Computed values

CaRbI3 (Pnma) by r2SCAN+rVV10 => formation energy from the elements -1.82 eV/atom
MnTaSb (F-43m) by r2SCAN => net magnetization 0.33 μ_B/atom